| Formula | Symmetry | Case | Method | Heat of formation [eV/atom] |
|---|---|---|---|---|
| CaSnP2 | I-42d | - | DFT-r2SCAN | -0.60 |
| LiSrAlF6 | F-43m | - | r2SCAN0 | -3.94 |
| Ba2BiI | R-3m | - | r2SCAN+rVV10 | -1.58 |
| Li2ZrV2O5 | C2/m | - | DFT-r2SCAN | -2.68 |
| NiFeO3 | R32 | - | r2SCAN+rVV10 | -1.37 |
| Na2AuAs | Cmcm | - | r2SCAN+rVV10 | -0.56 |
| Mg2SeBr2 | R-3m | - | HSE06+D3 | -1.60 |
| Mg2PtO4 | Imma | - | DFT-r2SCAN | -2.00 |
| NaHfON | P3m1 | - | DFT-r2SCAN | -2.19 |
| MnCoB2 | P2_1/m | - | DFT-r2SCAN | -0.31 |
| FeU2N2 | I4/mmm | - | DFT-r2SCAN | -1.13 |
| Hf2RuPdSb2 | I-42d | - | DFT-PBE | -0.71 |
| MnRu2Te | Fm-3m | - | DFT-r2SCAN | 0.00 |
| anti-Ruddlesden–Popper Ba4As2O | I4/mmm | - | r2SCANh | -1.80 |
| CeNi11Sb | Imm2 | - | DFT-PBE | -0.15 |
| Ra9Pr4W11O48 | P-4 | - | DFT-r2SCAN | -2.86 |
| ReGa2Ge | P2_1/c | - | DFT-PBE | -0.10 |
| RbNa2Be3Sb3 | P-62m | - | HSEsol | -0.23 |
| Cs2CaCl4 | I4/mmm | - | DFT-PBE | -2.25 |
| Ti2TcGa | P4/mmm | - | DFT-r2SCAN | -0.58 |
| fluoborite (Mg3(BO3)F3) | - | - | DFT-PBE | -3.07 |
| K2TiN2 | Ibam | no spin | r2SCAN+rVV10 | -0.90 |
| NiB2O4 | C2/c | - | r2SCAN+rVV10 | -2.22 |
| Cs3CoO3(O2) | C2/m | - | r2SCAN+U | -1.25 |